crystal	case	method	remark	result
short-circuited TiN(111)/Al0.67Sc0.33N(0001)/TiN(111) capacitor with a wurtzite film and Ti-terminated electrodes	8 cation planes thick, ordered alloy with zigzag chains of the rarer cation, rock-salt TiN strained to fit the film, abrupt single-domain model, with Ru in place of the metal of the electrode's first plane at its top interface, polarized toward the top interface, at the interface that the polarization points toward	r2SCAN+rVV10	not checked against measurements; the electrode is strained by up to 5.6%	distance from the film's outermost cations to the electrode's first plane 2.42 Å; buckling of the electrode's first plane 0.72 Å; Bader charge of the nearer half of the electrode -4.60 e/nm²; mean Bader charge of the film's outermost N -2.19 e; greatest height of the film's N beyond its outermost cations -0.35 Å
shorted MIM capacitor with a wurtzite Al0.67Sc0.33N(0001) dielectric and Pt(111) electrodes	8 cation planes thick, ordered alloy with zigzag chains of the rarer cation, fcc Pt strained to fit the film, abrupt single-domain model, with W in place of the metal of the electrode's first plane at its top interface, polarized away from the top interface, at the interface that the polarization points toward	r2SCAN+rVV10	not checked against measurements	distance from the film's outermost cations to the electrode's first plane 2.40 Å; buckling of the electrode's first plane 0.09 Å; Bader charge of the nearer half of the electrode -6.05 e/nm²; mean Bader charge of the film's outermost N -2.18 e; greatest height of the film's N beyond its outermost cations -0.51 Å
ferroelectric Pca2_1 ZrO2(001) film sandwiched between W(110) electrodes under short-circuit conditions	8 cation planes thick, bcc W strained to fit the film, abrupt single-domain model, polarization counted from cubic fluorite, with 1 O added for each outermost cation at its top interface, polarized toward the top interface, at the interface that the polarization points toward	r2SCAN+rVV10	not checked against measurements	distance from the film's outermost cations to the electrode's first plane 2.74 Å; buckling of the electrode's first plane 0.50 Å; Bader charge of the nearer half of the electrode 7.31 e/nm²; mean Bader charge of the film's outermost O -1.25 e; greatest height of the film's O beyond its outermost cations 1.37 Å